First-principles data

At the DFT-r2SCAN level, CaAu4In (Cmmm, no. 65) shows an interband contribution to ε2 at 0.5 eV of 48, an interband contribution to ε2 at 0.75 eV of 48, an interband contribution to ε2 at 1 eV of 41, an interband contribution to ε2 at 1.25 eV of 27, an interband contribution to ε2 at 1.5 eV of 22 and an interband contribution to ε2 at 2 eV of 15.
According to r2SCAN+rVV10, Sn2Sb (I4/mmm) has a partial DOS of Sn 5s states at EF per eV and Sn atom of 0.059, a partial DOS of Sn 5p states at EF per eV and Sn atom of 0.38, a partial DOS of Sb 5s states at EF per eV and Sb atom of 0.033 and a partial DOS of Sb 5p states at EF per eV and Sb atom of 0.43.
According to r2SCAN+U, copper metavanadate (CuV2O6) (C2/c, no. 15) has a net spin moment of 0.00 μB per atom.
According to DFT-r2SCAN, Sc3CSe2 (Immm, no. 71) has an atomic volume of 17.8 Å³ per atom.
According to DFT-HSE06, CaCuMnSe3 (P21/m) has a calculated energy band gap of 0.00 eV.
At the r2SCAN + SOC level, Na2BaSnO4 (I-42m, no. 121) shows a valence-band spin splitting of 16 meV, a linear-in-k valence-band spin-splitting parameter of 0.10 eV Å and a conduction band spin-splitting energy of 0.00 meV.
At the DFT-HSE06 level, C12H28N6NiS2 (P-1) shows a calculated energy band gap of 4.58 eV.
According to r2SCAN+rVV10, Ba2ZnHfTe5 (Cmc21) has a second-order elastic constant C11 of 78.4 GPa, a second-order elastic constant C12 of 21.3 GPa, a second-order elastic constant C13 of 27.5 GPa, a second-order elastic constant C22 of 43.8 GPa, a second-order elastic constant C23 of 25.6 GPa and a second-order elastic constant C33 of 51.0 GPa.
At the DFT-r2SCAN level, Sc3Pt2Zn3 (P-62m) shows a distance between nearest zinc atoms of 2.71 Å and a nearest-neighbour bond length d(Sc–Pt) of 2.72 Å.
According to r2SCAN + SOC, C15H8Br2N2 (P-1) has a valence-band spin splitting of 0.00 meV, a linear-in-k valence-band spin-splitting parameter of 0.00 eV Å, a conduction band spin-splitting energy of 0.00 meV and a spin-splitting coefficient αCB of 0.00 eV Å.
According to r2SCAN+rVV10, C10H7Cl2NO (P-1, no. 2) has a second-order elastic constant C24 of 1.5 GPa, a second-order elastic constant C25 of -1.4 GPa, a second-order elastic constant C26 of -6.1 GPa, a second-order elastic constant C34 of 0.5 GPa, a second-order elastic constant C35 of -6.1 GPa and a second-order elastic constant C36 of -0.5 GPa.
According to DFT-r2SCAN, CaAg (Cmcm, no. 63) has a small-sphere absorption in water over the 400–700 nm range of 42 μm²/μm³ and a small-sphere absorption in water over the 700–1350 nm range of 5.8 μm²/μm³.
At the DFT-r2SCAN level, NiCu3Zn4 (P4/mmm, no. 123) shows an average net Bader charge per Ni atom of -0.25 e, an average net Bader charge per Cu atom of -0.15 e and an average net Bader charge per Zn atom of 0.18 e.
According to r2SCAN+rVV10 shifted to the HSE06 gap, TlMgBr2Cl (P4/mmm) has a no(589 nm) of 2.04 and a refractive index along the c axis at 589 nm of 2.05.
According to r2SCAN+rVV10 shifted to the HSE06 gap, C13H10O4 (P-1, no. 2) has a long-wavelength refractive index of 1.92, a clamped-ion dielectric permittivity ε(∞) of 3.69, a real refractive index (589 nm) of 2.09, a Δn (long-wavelength limit) of 0.827, a birefringence (λ = 589 nm) of 1.160 and an absorption threshold for vertical transitions at α = 1 μm⁻¹ of 2.92 eV.
According to DFT-r2SCAN, Sr6Mg2N (Fm-3m, no. 225) has an atomic volume of 37.6 Å³ per atom.
According to DFT-r2SCAN, MnSc3N4 (Cmmm, no. 65) has a partial DOS of Mn 3d states at EF per eV and Mn atom of 0.23, a partial DOS of Sc 3d states at EF per eV and Sc atom of 0.040 and a partial DOS of N 2p states at EF per eV and N atom of 0.070.
According to r2SCAN+rVV10, C10H7Cu3I2N2S (C2/m, no. 12) has a Cu 3d electron count per atom (filled states) of 9.8, a VBM-referenced center of mass of the occupied Cu 3d partial DOS of -1.81 eV, a C 2p electron count per atom (filled states) of 2.6, a VBM-referenced center of mass of the occupied C 2p partial DOS of -5.91 eV, a N 2p electron count per atom (filled states) of 3.2 and a VBM-referenced center of mass of the occupied N 2p partial DOS of -6.12 eV.
According to r2SCAN+rVV10, ZrVTe4 (C2/m, no. 12) has a mean Zr Bader volume of 14.7 Å^3, a mean V Bader volume of 12.0 Å^3 and a mean Te Bader volume of 36.0 Å^3.
At the DFT-r2SCAN level, ZrTiCS (P-6m2, no. 187) shows an atomic volume of 14.0 Å³ per atom.
According to DFT-r2SCAN, Y2NiAu3Al4 (P-4m2) has a second-order elastic constant C11 of 166 GPa, a second-order elastic constant C12 of 71.4 GPa, a second-order elastic constant C13 of 97.6 GPa, a second-order elastic constant C33 of 162 GPa, a second-order elastic constant C44 of 40.3 GPa and a second-order elastic constant C66 of 37.1 GPa.
According to r2SCAN+rVV10, disulfur dibromide (S2Br2) (Aea2, no. 41) has an average net Bader charge per S atom of 0.13 e and an average net Bader charge per Br atom of -0.13 e.
At the DFT-r2SCAN level, UWB4 (Cmmm, no. 65) shows a max. atomic-sphere spin moment ms of 1.58 μ_B.
At the DFT-r2SCAN level, Pd2ZnIn2 (P-3m1, no. 164) shows a ρ × λ (worst axis) of 14.0 ×10⁻¹⁶ Ω m².
According to DFT-r2SCAN, La3Pt2Cu4 (C2/m) has a Fermi-level DOS including spin-orbit effects of 0.68 per eV per atom and a cohesive energy per atom with spin-orbit coupling (SOC) of 4.76 eV atom⁻¹.
According to DFT-HSE06, Cs2KSb2Cl9 (P-3m1, no. 164) has a calculated Eg^dir of 2.96 eV, a calculated Eg^SOC of 2.64 eV and a calculated smallest same-k valence-to-conduction gap with SOC of 2.78 eV.
At the r2SCAN+rVV10 level, La6RuIr2Cl3 (C2/m) shows an Ir 5d electron count per atom (filled states) of 8.0, an occupied Ir 5d band centre relative to EF of -2.74 eV, a Cl 3p electron count per atom (filled states) of 5.4 and an occupied Cl 3p band centre relative to EF of -6.12 eV.
At the DFT-r2SCAN level, Nb4Pd (C2/m, no. 12) shows a reflectivity at 450 nm of 61 %, a reflectivity at 550 nm of 66 %, a reflectivity at 633 nm of 68 % and a reflectivity at 650 nm of 69 %.
According to DFT-r2SCAN, ZrPt12In3 (P4/mmm, no. 123) has an interband contribution to ε2 at 0.5 eV of 49, an interband contribution to ε2 at 0.75 eV of 40, an interband contribution to ε2 at 1 eV of 30, an interband contribution to ε2 at 1.25 eV of 25, an interband contribution to ε2 at 1.5 eV of 31 and an interband contribution to ε2 at 2 eV of 39.
According to r2SCAN+rVV10 shifted to the HSE06 gap, C14H15NO3 (P21, no. 4) has a long-wavelength refractive index of 1.69, a clamped-ion dielectric permittivity ε(∞) of 2.84, a real refractive index (589 nm) of 1.72, a Δn (long-wavelength limit) of 0.095, a birefringence (λ = 589 nm) of 0.106 and an Abbe coefficient of 31.
At the DFT-r2SCAN level, CsCaCuH4 (P21/m, no. 11) shows a bulk/shear modulus ratio of 1.88, a longitudinal elastic wave velocity (vl) of 3.45 km s⁻¹, a shear wave velocity of 1.92 km s⁻¹, an average elastic wave velocity vm of 2.14 km s⁻¹, a Debye temperature TD of 251 K and a minimum lattice thermal conductivity of 0.63 W/mK.
According to DFT-r2SCAN, LaPt2GeSi (P4/nmm, no. 129) has a partial DOS of La 5d states at EF per eV and La atom of 0.70, a partial DOS of La 4f states at EF per eV and La atom of 0.092, a partial DOS of Pt 5d states at EF per eV and Pt atom of 0.34, a partial DOS of Ge 4s states at EF per eV and Ge atom of 0.10, a partial DOS of Ge 4p states at EF per eV and Ge atom of 0.29 and a partial DOS of Si 3p states at EF per eV and Si atom of 0.49.